DFT results

Crystal, Space group, System, Theory, Theoretical minimum direct band gap [eV], Energy relative to the unstrained structure [meV/atom], Axial stress under uniaxial loading (tensile positive) [GPa]
bismuth rhodium iodide BiRhI6, C2, uniaxial [100] strain of -0.75%, HSE06+D3(BJ), 1.998, 0.175, -0.214